crystal; method; magnitude of the barrier-layer strain εb [%]
AlIn3As2Sb2 on InAs at −1.2% strain, cation first; DFT-PBEsol; 3.10
InAs on +1%-strained In₂PAs (cation first); DFT-PBEsol; 0.734